CH$_2$CNH adsorbed on the Al/Ru-terminated RuAl(110) surface by rev-vdW-DF2 → zero-point energy change on adsorption 0.08 eV, net Bader charge on the adsorbate -0.92 e, work function change on adsorption (one adsorbate per 1.01 nm²) -0.46 eV, highest harmonic wavenumber of the adsorbate 3352 cm-1
Al(CH3CH(CH2)CH3)2(EtCp) adsorbed on Al-terminated Ni2Al3(10-11) by rev-vdW-DF2 (remark: an adsorbate's ring lies on the surface, and has nearly left its metal) → zero-point energy change on adsorption -0.09 eV, net Bader charge on the adsorbate -1.91 e, work function change on adsorption (one adsorbate per 1.93 nm²) -0.26 eV, highest harmonic wavenumber of the adsorbate 3064 cm-1
CH$_3$CHCH$_2$* on Al-terminated NiAl(100) by rev-vdW-DF2 → zero-point energy change on adsorption 0.01 eV, net Bader charge on the adsorbate -1.36 e, work function change on adsorption (one adsorbate per 1.0 nm²) 0.05 eV, highest harmonic wavenumber of the adsorbate 2965 cm-1